First-principles data

crystal; space group; case; theory; remark; result
Si44O66 model of amorphous SiOₓ with x = 1.5; -; reaction Si-Si + NH3 → Si-NH2 + H-Si of one molecule with one Si-Si bond, at one 2.34 Å bond picked as typical, with the attacked Si bonded to 2 O and 2 Si, and the leaving Si to 4 Si at angles of 96°, 97° and 104° to the bond; rev-vdW-DF2 on r2SCAN+rVV10 geometries; "barely checked against measurements; the glass is a bond-switching model; probably about 0.2 eV too low, to judge by coupled cluster on molecules; the highest of 2 saddles"; TS energy (relative to the isolated molecule and bare glass) 2.58 eV
Zn-site-doped ZnO (P63mc, [Y]/([Y]+[Zn]) = 2.78%, N_Y = 1.2×10²¹ cm⁻³); -; neutral dopants in a periodic supercell, undoped r2SCAN lattice parameters, without SOC; DFT-r2SCAN; the same calculation in HSE06 missed its lab check; "optical effective mass along the c axis (undoped host, rigid bands, same electron concentration) 0.457 m_e; optical effective mass normal to c of the undoped host at the same electron density in the rigid-band approximation 0.477 m_e"
Si (Fd-3m) with As on 0.781% of the Si sites (3.9×10²⁰ cm⁻³); -; periodic array of neutral dopants, at the undoped r2SCAN lattice, no spin-orbit coupling; HSE06 on r2SCAN geometries; this method missed its lab check; calculated doped-minus-undoped band gap difference using the host-like band edges -0.024 eV
Pt(MeCp)Me3 adsorbed on Si(100)-(2×1), with one H on each dimer atom; -; adsorbed as the whole molecule, 0.85 per square nanometre; r2SCAN+rVV10; not checked against measurements; E_ads (negative for stable adsorption) -0.52 eV
Ir(111) surface with a 1/4 ML (2×2) oxygen overlayer in fcc hollow sites; -; "N atom (bonded to 2 C and Sn, and to Ir of the surface; one of 2 alike) of intact adsorbed Sn(NMe2)4, 0.98 nm⁻² coverage"; r2SCAN ΔSCF on r2SCAN+rVV10 geometries; "not checked against measurements; partly dissociated, with a bond stretched by over 18%"; "N 1s binding energy shift with respect to N bound to 2 C and one Sn in gas-phase TDMASn after adding the work function of the adsorbate-free surface -0.13 eV; initial-state component of the N 1s chemical shift with respect to nitrogen bonded to 2 C and one Sn in gaseous tetrakis(dimethylamino)tin, after adding the work function of the surface before adsorption 2.62 eV; final-state (screening) part of the N 1s shift (relative to N bonded to 2 C and Sn in gaseous Sn(NMe2)4, after adding the adsorbate-free surface's work function) -2.75 eV"
WAl5 (10-10); P6_322; outer planes as cut: Al3W/Al3W/Al4/AlW at depths of 0.0/1.4/2.8/4.2 Å; r2SCAN+rVV10//rev-vdW-DF2; not checked against measurements; specific surface energy (at mid-range chemical potentials) 2.3 J/m²
methylated amorphous SiO2 as a model for SiOCH, with 2.8 Si–CH3 nm⁻² and 1.4 OH nm⁻²; -; "reaction O-H* + Ru(chd)(CO)3 → O-Ru(CO)3(chd·H)* (Ru(chd)(CO)3 = tricarbonyl(1,3-cyclohexadiene)ruthenium) at a full inhibitor layer of butylphosphonic acid (bound by BuPO3H2 + OH* → PC4H10O3* + H2O; 0.7 per nm²), 1.45 nm² surface unit cell, gas-phase pressure of 10 Pa"; transition-state theory on ωB97M-V//r2SCAN+rVV10; "not checked against measurements; a higher saddle may lie on the way; an unconfirmed saddle; one patch of a glass that a learned potential made; the product can fall back, so it assumes a further step that takes 1 s; the slab may have a lower form; with estimated vibrations"; "log10 of net reaction events per site per second at 150 °C, disregarding competing reactions -35.0; log10 of net reaction events per site per second at 250 °C, disregarding competing reactions -31.3; log10 of net reaction events per site per second at 350 °C, disregarding competing reactions -28.8"
4H-SiC; P63mc; interstitial C next to interstitial C, 4H polytype, charge 0, Cs symmetry, local vibrational mode: the highest of 7, shared by the defect's C and C; DFT-r2SCAN; -; "fractional contribution of one of the defect's two carbon atoms to the kinetic energy of the mode 0.62; proportion of the vibrational mode's kinetic energy carried by the other atom of the defect's C pair 0.27; fraction of the mode's kinetic energy on one C atom 1.42 Å from the defect C atom 0.10; angle between the c axis and the displacement of one of the two C atoms in the defect 36 degrees"
HfZrO4; Pc; W-on-Hf substitution complexed with a Hf-site vacancy, polar orthorhombic phase, Hf and Zr in alternate (001) planes, charge -2, atom: O with 1 W at 1.77 Å and 1 Zr at 2.29 Å, 1.8 Å from the defect; r2SCAN ΔSCF; such values missed their lab check; "O 1s binding energy shift with respect to the corresponding site in the pristine bulk 0.72 eV; O 1s core-level shift with respect to the site-averaged pristine bulk value 0.50 eV; initial-state component of the oxygen 1s XPS chemical shift, referenced to the same crystallographic site in the defect-free host 1.22 eV; ΔEB(O 1s) due to final-state effects (vs. the same site in the pristine host) -0.50 eV"
hydroxylated m-HfO2(-111) with terminal and bridging OH coverages of 2.3 and 2.3 nm⁻²; -; "Hf atom (in Br2HHfO; bonded to O and 2 Br, and to 3 O of the surface) of the adsorbed product of the step O-HfBr3* + H2O → O-HfBr2(OH)* + HBr (earlier: HfBr4 binds at O-H and loses Br as HBr), 0.76 nm⁻² coverage"; r2SCAN ΔSCF on r2SCAN+rVV10 geometries; "its lab check passed, but had no case like this; the product may have lower forms; less sure for a transition metal in a compound"; "ΔEB(Hf 4f7/2) relative to the substrate line 0.47 eV; Hf 4f7/2 BE shift from the substrate line (initial-state part only) 0.28 eV; core-hole screening contribution to the Hf 4f7/2 BE shift relative to the substrate signal 0.19 eV"
Ta2N; P-31m; F_i migration, along the fastest axis, which lies in the (001) plane, F2 pressure of 1 bar, dilute-solution approximation, ignoring compound phases; r2SCAN + harmonic transition-state theory; "not checked against measurements; reaching this path from the most stable site may cost more; beyond the dilute limit, so only a formal value"; "log10 permeability in atoms/(m·s) at 100 °C 10.2; log10 permeability in atoms/(m·s) at 400 °C 13.5"
bare W(110); -; "reaction TaCl5 → TaCl4* + Cl* at a full inhibitor layer of butanethiol (bound by BuSH → C4H9* + S* + ½ H2; 2.7 per nm²), less one molecule per cell,, 1.48 nm² cell, gas at 10 Pa"; transition-state theory on r2SCAN+rVV10; "not checked against measurements; an unconfirmed saddle; the inhibitors move aside, over an unknown barrier; the product can fall back, so it assumes a further step that takes 1 s; with estimated vibrations"; "log10 of net reaction events per site per second at 250 °C, disregarding competing reactions -2.4; log10 of net reaction events per site per second at 400 °C, disregarding competing reactions -1.9; log10 of net reaction events per site per second at 550 °C, disregarding competing reactions -1.5"